According to AM05, ScIn2Al (space group I-4m2) has a minimum optical phonon frequency ω_min at the Γ point (imaginary modes negative) of 87.77 cm-1. At the r²SCAN level, LaAgMo2O8 (space group I-4) (+1.5% biaxial strain in the (001) plane) shows an εs of 13.6. According to PET-MAD-S 1.6 (machine-learned potential), In2GeTe (space group I-42d) (+0.8% biaxial strain in the (001) plane) has a total energy per atom referenced to zero strain of 0.719 meV/atom and a mean biaxial stress (tension positive) of 0.446 GPa. At the MACE-MPA-0 (machine-learned potential) level, Mg2NbPd3 (space group P4/mmm) (+1% biaxial strain in the (100) plane) (remark: without LO-TO splitting) shows a top zone-centre optical mode of 263 cm-1. According to HSE, V2W3 (space group R-3m) has a density of states N(E) averaged over approximately EF ± 0.2 eV of 0.450 states/eV per atom, a G_VRH of 95.64 GPa, an E_VRH of 257.4 GPa, an elastic stiffness coefficient c11 of 413.6 GPa, an elastic stiffness coefficient c12 of 196.4 GPa and an elastic stiffness coefficient c13 of 239.1 GPa. According to DD-r2SCANH, Rb3TlSi2Se6 (space group P1) has a calculated band gap of 3.77 eV. According to SevenNet-0 (machine-learned potential), MgCd4O5 (space group I4/m) (+2% biaxial strain in the (100) plane, other dimensions held) (remark: without LO-TO splitting) has a top zone-centre optical mode of 390 cm-1. According to HSE, In2GaAlP3Sb (space group Cm) (+2% biaxial strain in the (001) plane, other dimensions held) has a calculated direct band gap of 0.873 eV, a total energy per atom referenced to zero strain of 9.235 meV/atom and a mean biaxial stress (tension positive) of 2.836 GPa. At the HSE06+D3(BJ) level, ReVS3Se (space group P3m1) shows an E_f of -0.72 eV atom⁻¹. At the HSE level, PtNiCuAl3 (space group P3m1) (+2.4% uniaxial strain along [1-100]) shows a density of states N(E) averaged over approximately EF ± 0.2 eV of 0.193 states/eV per atom and a uniaxial normal stress (compression negative) of 3.463 GPa. According to r²SCAN, AuAgCl6 (space group P312) (+2.25% shear strain between [0001] and [1-100]) has a total energy per atom referenced to zero strain of 0.309 meV/atom and a shear stress τ of 0.184 GPa. At the DFT-LDA level, TlPS2Se2 (space group C2) (remark: doubtful: it includes the strain energy of another functional's geometry) shows an E_f of -0.16 eV atom⁻¹. At the r2SCAN+D3(BJ)-ATM level, MgCuAl (space group Imma) (at 5 GPa) shows a volume of 14.6 Å^3/atom. According to HSE12, CdHfN2 (space group R-3m) (+1.6% biaxial strain in the (0001) plane, other dimensions held) has a calculated band gap of 3.03 eV. According to HISS, Ir3Ru (space group P4/mmm) has a volume of 13.6 Å^3/atom. At the DD-r2SCANH level, Ga3AlPAs3 (space group Pmm2) (-1.5% biaxial strain in the (001) plane) shows a calculated direct band gap of 2.064 eV. According to mBJ, BeTlAlSe4 (space group I-4) has a direction-averaged hole mass mh (harmonic mean) of 0.465 m₀. At the r²SCAN level, TaNbWCu (space group P4mm) shows a density of 13.57 g/cm^3, an average nearest-neighbour interatomic distance of 2.742 angstrom, a lattice parameter along the a axis of 3.255 angstrom, a cell parameter along the c axis of 6.020 angstrom and an average nearest-neighbor distance at the 8-coordinate Cu site of 2.740 angstrom. At the r²SCAN level, LuNbO4 (space group Cmc2_1) shows a density of 7.063 g/cm^3, an average nearest-neighbour interatomic distance of 1.980 angstrom, a lattice parameter along the a axis of 3.788 angstrom, a lattice parameter b of 15.38 angstrom, a cell parameter along the c axis of 5.359 angstrom and a Lu–neighbour distance averaged over the 9 closest atoms of 2.563 angstrom. At the AM05 level, RuIrO4 (space group Cmmm) shows a density of states N(E) averaged over approximately EF ± 0.2 eV of 0.486 states/eV per atom. At the r²SCAN level, NaIBr2 (space group C2/m) shows a volume of 37.2 Å^3/atom. At the r2SCAN+D3(BJ) level, Sn7GeAs8Se8 (space group P2) shows a calculated band gap of 1.55 eV. At the LDA (VWN) level, Rb2TeI6 (space group Fm-3m) (on the lattice of Cs2TeI6) shows a calculated direct band gap of 1.555 eV. At the r²SCAN level, Cd4HgS2Se3 (space group R3m) shows a volume of 27.6 Å^3/atom. At the r²SCAN level, LiBa2AgP2 (space group P-6m2) shows a direction-averaged hole mass mh (harmonic mean) of 0.190 m₀. According to GGA-PBEsol, TiRuIrSn (space group I-4m2) (remark: without LO-TO splitting) has a top zone-centre optical mode of 243 cm-1. According to HSE, RbK3O2 (space group P-4m2) has a calculated band gap of 2.92 eV. According to r²SCAN, Cu4TiTe4 (space group I-42m) (+1.5% uniaxial strain along [110], other dimensions held) has a total energy per atom referenced to zero strain of 1.622 meV/atom and a uniaxial normal stress (compression negative) of 1.433 GPa. At the GLLB-SC level, Li2MgGeTe4 (space group I-4) shows a calculated band gap of 2.08 eV. According to r2SCAN+rVV10, SnB2ZrS3O3 (space group P1) has an E_f of -1.78 eV atom⁻¹. According to GGA-PBEsol, Ga2AlN2P (space group Imm2) has an E_f of -0.55 eV atom⁻¹. At the HSE12s level, Ti2CuAl9 (space group P-3m1) shows a calculated band gap of 0.00 eV.